Calculated properties

crystal; space group; case; functional; number of Li atoms inserted per formula unit
FeAsO3; R-3; element: Li; the filling of voids (a learned potential's choice of filling); 1